{"compound": "FeGeMn2 (110) surface", "space_group": "F-43m, #216", "system": "8.0 Å film", "method": "GGA-PBEsol", "remark": "doubtful", "work function φ [eV]": 4.70}
{"compound": "Ru4ScSn3 (100) surface", "space_group": "I4/mmm, #139", "system": "6.7 Å film", "method": "HSE", "work function φ [eV]": 4.47}
{"compound": "Ge2NiY (100) surface", "space_group": "Cmcm, #63", "system": "4.0 Å film", "method": "HSE03", "work function φ [eV]": 4.03}
{"compound": "In2LaPdRh (100) surface", "space_group": "P4/nmm, #129", "system": "6.8 Å film", "method": "r²SCAN", "work function φ [eV]": 3.72}
{"compound": "Al3RhRu2 (110) surface", "space_group": "P4/mmm, #123", "system": "4.2 Å film", "method": "r²SCAN", "work function φ [eV]": 4.76}
{"compound": "TaMoN2", "space_group": "P-6m2", "system": "(11-20) surface, 5.7 Å film", "method": "optB88-vdW", "work function φ [eV]": 3.76}
{"compound": "TiTaMo4", "space_group": "Cmmm", "system": "(010) surface, 19.1 Å film", "method": "rev-vdW-DF2", "work function φ [eV]": 3.42}
{"compound": "BiSb3Se4Te2", "system": "As_{Te} (next to 1 Bi and 5 Sb) in a sheet, 1 in 4", "method": "GGA-PBEsol", "work function φ [eV]": 5.48}
{"compound": "Ru5Ni3", "space_group": "P-6m2", "system": "(11-20) surface, 5.3 Å film", "method": "r²SCAN", "work function φ [eV]": 4.41}
{"compound": "yttrium(II) oxide (10-10) surface", "space_group": "R-3m, #166", "system": "10.3 Å film", "method": "GGA-PBEsol", "work function φ [eV]": 3.02}
{"compound": "AgAl2Cu4", "system": "thin film exposing the (100) face, about 8 Å thick (on the ordered crystal's own axes)", "method": "HSE", "work function φ [eV]": 4.02}
{"compound": "Fe3Ni (0001) surface", "space_group": "R-3m, #166", "system": "5.7 Å film", "method": "PBEsol+SOC", "work function φ [eV]": 4.18}
{"compound": "In3Ru", "system": "thin film exposing the (100) face, about 7 Å thick, with Cd for the outermost In", "method": "HSEsol+SOC", "work function φ [eV]": 3.81}
{"compound": "Ag6Mg8Sn (0001) surface", "space_group": "R-3, #148", "system": "11.2 Å film", "method": "GGA-PBEsol", "work function φ [eV]": 3.37}
{"compound": "Al5W2 (100) surface", "space_group": "P4/mbm, #127", "system": "18.2 Å film", "method": "r²SCAN", "work function φ [eV]": 4.59}
{"compound": "W4Mo5", "space_group": "I4/mmm", "system": "(110) surface, 13.3 Å film", "method": "r²SCAN", "work function φ [eV]": 4.69}